DFT results

When the reaction O-Si(SiCl3)Cl2* + H2O → O-SiCl2(OH)* + SiHCl3 (co-reactant's ligand exchange; following O-H* + Si2Cl6 → O-Si(SiCl3)Cl2* + HCl; the grafted Si is bonded to one O of the surface; SiCl3 = trichlorosilyl) on α-cristobalite SiO2(101) with 4.9 single silanols per nm² (1.63 nm² cell) is calculated with transition-state theory on HSE06-D3(BJ)//r2SCAN+rVV10 (remark: r2SCAN+rVV10 missed its lab check on barriers; a higher saddle may lie on the way; other bonds change too), the log10 of the rate constant (s⁻¹) for reaction from the adsorbed state at 300 °C is -3.3 and the log10 of the rate constant (s⁻¹) for reaction from the adsorbed state at 400 °C is -1.0.